| Crystal | Symmetry | System | Method | Remark | Result |
|---|---|---|---|---|---|
| clean monoclinic HfO2(-111) slab | - | surface Hf atom (bonded to 5 O, and to F of the adsorbate; 1.0 Å below the adsorbate-free surface's top heavy atom) beside the adsorbed product of the step MoF6 → MoF5* + F*, adsorbed at an areal density of 0.76/nm² | r²SCAN on r²SCAN+rVV10 geometries | the product may have lower forms | Bader effective charge of hafnium in the ground state 2.67 e; atoms-in-molecules (AIM) charge on Hf with the core vacancy present and its charge counted 2.81 e |
| polar orthorhombic (Pca21) HfO2 with Co on 6.25% of the cation sites and compensating vacancies on 3.12% of the O sites | - | stress-free, one quasi-random Hf30Co2O62 cell | r²SCAN+rVV10 | not checked against measurements | unit-cell dimension a 5.214 Å; b-axis lattice parameter 5.011 Å; c-axis length 5.065 Å |
| Si2Cl6 adsorbed on the clean MgO(100) surface | - | molecularly adsorbed at 0.71 per nm² | r²SCAN+rVV10 | a bond of the surface opens | Bader charge on the adsorbate (net, positive for electron loss) -0.15 e; E_vac(after adsorption) − E_vac(before adsorption) 1.11 eV |
| an O vacancy in a stack of amorphous SiO2 between TiN(001) electrodes with 1.7 more O per nm² | - | 3.8 Å from the electrode's outer plane at interface 2, in the amorphous SiO2, at a site bonded to 2 Si, 8.6×10¹³ per cm² | LAK | one site in one model | electrons donated by the defect to the electrode (Bader) 0.03 |
| aqueous species Ce(NO3)(OH)(H2O)6⁺ | - | distorted tricapped trigonal prismatic, doublet, ligand bound by 2 O; ligand, in any protonation state: nitrate | ωB97M-V/SMD//B3LYP-D4 with no outer waters | - | Ce partial atomic charge (IAO) 1.39 e; intrinsic atomic orbital (IAO) charge of the NO3 ligand -0.76 e; mean IAO fragment charge per aquo ligand 0.15 e; OH ligand charge (IAO) -0.51 e; IAO partial charge of the most positively charged hydrogen atom 0.427 e; spin population at the Ce center 1.01 |
| amorphous In-Ga-Zn-O (In:Ga:Zn = 10:1:1) | - | O atom (bonded to 3 In and 1 Ga; 2.83 Å from the defect) (the higher in coupling of 2 such) at an O vacancy holding one H (charge +1; as H on metal; the missing O was bonded to 4 In; nearest metals In at 2.0 Å, In at 2.3 Å, In at 2.6 Å, In at 2.7 Å and Ga at 3.4 Å) | r²SCAN | such values missed their lab check; a learned potential made the glass | oxygen-17 quadrupolar coupling C_Q 2.92 MHz; quadrupolar asymmetry 0.17 |
| Ru-decorated Σ19 (116)/[1-10] STGB in BCC Mo | - | on Mo sites, solute coverage 3.27 atoms/nm² | LAK + Landauer transport | the same calculation in r2SCAN missed its lab check on pure metals' clean boundaries; may not be converged | solute-induced increase in specific grain boundary resistance -0.086 fΩ m²; resistance-area product 0.811 fΩ m²; ⟨R⟩, average electron reflection probability 49.2 %; areal Landauer conductance 0.6072 ×10¹⁵ S/m² |
| LuB12 | Fm-3m, no. 225 | cell and coordinates from the r²SCAN meta-GGA | r²SCAN + Boltzmann transport with a constant mean free path | this method missed its lab check | normal Hall coefficient at 295 K (low field, negative for n-type conduction) -4.66 ×10⁻¹⁰ m³/C |
| Si dangling bond (three C back-bonds) near the nitrided SiO2/4H-SiC(0001) and (000-1) interfaces | - | 0.7 Å into the 4H-SiC from interface 1, the Si face, (0001), of 4H-SiC against nitrided SiO2, total charge 0, reaction: Si• + H2 → Si-H + H | r²SCAN | one path at one site in one model; a doubtful saddle; no saddle lies above both ends; the same calculation in HSE06 missed its lab check | Ea (forward) 0.60 eV |
| isolated system of one neutral cesium atom and one neutral iridium atom | - | head-on impact, CM-frame energies, lowest electronic state obtained | scalar-relativistic PBE0 | not checked against measurements; lacks spin-orbit coupling, which matters here | r_min(E = 1 eV) 1.980 Å; r_min(E = 3 eV) 1.886 Å; r_min(E = 10 eV) 1.719 Å; r_min(E = 30 eV) 1.518 Å; r_min(E = 100 eV) 1.263 Å |
| OH-terminated amorphous Ta2O5 (4.7 OH nm⁻²) | - | tricarbonyl(trimethylenemethane)ruthenium adsorbed, 1.27 nm² supercell, gas pressure 10 Pa | transition-state theory on rev-vdW-DF2//r²SCAN+rVV10 | not checked against measurements; one patch of a glass that a learned potential made; the slab has a lower form | log10 of the equilibrium fractional coverage by the intact molecule at 250 °C, ignoring reactions -7.2 |
| antipolar o-ZrO2 (Pbca) with 3.12% of cation sites occupied by Gd and 3.12% by Ta | - | stress-free, Zr30GdTaO64 SQS supercell, one configuration | DFT-LDA | not checked against measurements | shortest lattice parameter of the pseudocubic cell 4.993 Å; intermediate edge length of the pseudocubic cell 5.036 Å; maximum pseudocubic lattice parameter 5.214 Å |
| amorphous InGaZnO4 of low density (4.75 g/cm³) | - | Ga atom (bonded to 4 O; 2.82 Å from the defect) at an O vacancy (charge +2; the missing O was bonded to 2 In and 1 Ga; nearest metals Ga at 2.0 Å, In at 2.4 Å, Zn at 2.8 Å, Ga at 2.8 Å and In at 2.8 Å) | LAK on r²SCAN geometries | such values missed their lab check; a learned potential made the glass; includes a lasting rearrangement of the glass | C_Q (e²qQ/h) of ⁷¹Ga 8.2 MHz |
| HfO2 on (001) silicon | - | Hf atom (bonded to 5 O at 2.01 to 2.11 Å; 3.6 Å into the amorphous HfO2 from the interface) in a stack | HSE | one small model of the interface | net charge on Hf from ground-state IAO population analysis 1.62 e |
| CH3C(O)O adsorbed on the Rh(211) surface | - | - | optB88-vdW//rev-vdW-DF2 | the same calculation in rev-vdW-DF2 missed its lab check | formation energy E_f with respect to gaseous CH4, H2O and H2 0.87 eV |
| RuO3* → RuO2* + O* on Ru(0001) precovered with 3.9 C/nm² | - | simulation cell of 1.02 nm² in the surface plane | RPBE//rev-vdW-DF2 | this method puts whole depositions too far uphill; the layer rearranges into a higher form than its reference, and a lower one may exist; an adsorbed state may be short-lived; the search may have missed a lower arrangement of the layer | ΔE_rxn (species adsorbed separately) -0.80 eV |
| Sn-for-Ni substitution at the (110) twin boundary of MnP-structure NiSi | - | solute coverage 1.47 atoms/nm² | RPBE | not checked against measurements | segregation energy from the same sort of site in bulk NiSi (negative if bound) at the most stable site -0.75 eV |
| adsorbed MoO2 on Si-terminated Mo3Si(110) | - | - | optB88-vdW//rev-vdW-DF2 | the same calculation in rev-vdW-DF2 missed its lab check on binding energies | harmonic Gibbs free energy of adsorption at 10 Pa and 200 °C -4.28 eV; harmonic Gibbs free energy of adsorption at 10 Pa and 300 °C -3.99 eV; harmonic Gibbs free energy of adsorption at 10 Pa and 400 °C -3.70 eV |
| Y3Ru | Pnma | r2SCAN structure, axes c < a < b | HSE06 + Boltzmann transport with a constant mean free path | the same calculation in r2SCAN missed its lab check | ordinary low-field Hall coefficient RH for B ∥ a at 295 K (negative for electrons) -4.45 ×10⁻¹⁰ m³/C; weak-field ordinary Hall coefficient at 295 K with the magnetic field along the b axis -5.26 ×10⁻¹⁰ m³/C; low-field ordinary Hall coefficient RH at 295 K for B ∥ c 6.34 ×10⁻¹⁰ m³/C; ordinary Hall effect (OHE) coefficient averaged over orientations at 295 K (weak field, negative for electrons) -1.12 ×10⁻¹⁰ m³/C |
| CuAu-ordered GaAlAs2 | P-4m2, no. 115 | point defect Cd_Ga, ordered compound, μi set to the pure elements | rev-vdW-DF2 with HSE06 band edges | not checked against measurements | formation energy for EF in the middle of the band gap 0.85 eV; lowest-formation-energy charge state at midgap -1 e |
| GaN | - | point defect N_i, charge 0, spin 1/2, about Cs symmetry, nucleus: N with 1 N at 1.34 Å and 2 Ga at 1.89 Å, part of the defect, 1.34 Å from the atom with the most spin | PBEsol on HSE06 geometries | - | ¹⁴N isotropic hyperfine coupling constant 2.46 MHz; nitrogen-14 anisotropic hyperfine parameter (A∥ − a)/2 11.5 MHz; ¹⁴N quadrupole coupling constant e²qQ/h -4.93 MHz; spin density integrated over the atom's Voronoi cell 0.203 electrons |
| surface reaction NH3* → NH2* + H* on the Si-terminated IrSi(011) surface (axes b < a < c) | - | - | RPBE//rev-vdW-DF2 | - | ETS − EIS, with the adsorbed reactant as initial state 0.81 eV; transition-state energy referenced to the vapour-phase reactant -0.02 eV |
| isolated system of one neutral cadmium atom and one neutral tellurium atom | - | lowest state found, referenced to the free atoms | scalar-relativistic LDA | not checked against measurements | V(r = 1.4 Å) 46.16 eV; V(r = 1.5 Å) 29.50 eV; V(r = 1.6 Å) 18.63 eV; V(r = 1.8 Å) 6.670 eV; V(r = 2 Å) 1.437 eV; V(r = 2.2 Å) -0.699 eV |
| MgCp2 adsorbed on bare bixbyite In2O3(111) | - | molecularly adsorbed at 0.56 per nm² | r²SCAN+rVV10 | partly dissociated, with a bond stretched by over 18% | length of the shortest adsorbate-to-surface C-In bond 2.54 Å; length of the shortest adsorbate-to-surface Mg-O bond 1.93 Å; largest Δd(Mg-C) on adsorption 1.596 Å; maximum adsorption-induced C–C bond length change -0.028 Å |